Simulation summary

PBE+U gives Sr5NiCr4O14 (C2/m) a magnetic moment per atom of 0.4 μ_B/atom.
PW91 predicts that the barium lead vanadium selenide BaPbV$_2$Se$_6$ (P-6m2, hexagonal) has a magnetic moment per atom of 0.2 μ_B/atom.
DFT (PBEsol) predicts that NbCoCu (Imma) has a magnetic moment per atom of 0.1 μ_B/atom.
DFT (PBEsol) gives intermetallic Co$_2$Ni$_3$Cu$_2$ (Cm, monoclinic) (uniaxially strained by -1.6% along [001]) a magnetic moment per atom of 0.7 μ_B/atom.
DFT (PBEsol) gives nickel orthotellurate (R3, rhombohedral) (-1% (0001) biaxial strain) a magnetic moment per atom of 0.2 μ_B/atom.
DFT-LDA gives VHI (P63/mmc) a magnetic moment per atom of 1.0 μ_B/atom.
r2SCAN meta-GGA gives Cu3Mn4BiO12 (Im-3) a magnetic moment per atom of 0.8 μ_B/atom.
DFT (PBE) predicts that the tungsten rhenium sulfide WReS$_4$ (P-6m2, hexagonal) has a magnetic moment per atom of 0.1 μ_B/atom.
r2SCAN meta-GGA predicts that the strontium bismuth nickel oxide SrBi$_2$Ni$_2$O$_7$ (C2, monoclinic) has a magnetic moment per atom of 0.0 μ_B/atom.
DFT (PBE) predicts that intermetallic CoNi$_2$Fe (P4/mmm, tetragonal) has a magnetic moment per atom of 1.4 μ_B/atom.
SCAN predicts that NiAs-type chromium antimonide (spins antiparallel between neighbouring (10-10) planes) has a magnetic moment per atom of 0.0 μ_B/atom.
DFT (PBE) gives TiRu$_6$Ge$_3$Si$_3$ (P3m1, trigonal) a magnetic moment per atom of 0.1 μ_B/atom.
WC gives intermetallic CaCdCo$_5$Zn$_5$ (P3m1, trigonal) a magnetic moment per atom of 0.5 μ_B/atom.
DFT (PBE) gives MoFeNi2P2 (Amm2) (+2% biaxial strain in the (001) plane) a magnetic moment per atom of 0.3 μ_B/atom.
DFT-LDA gives the strontium calcium vanadium oxide SrCaVO$_4$ (I4mm, tetragonal) a magnetic moment per atom of 0.1 μ_B/atom.
DFT (PBE) gives intermetallic FeCo$_6$Pt$_7$ (P4/mmm, tetragonal) (-1.5% (001) biaxial strain) a magnetic moment per atom of 1.2 μ_B/atom.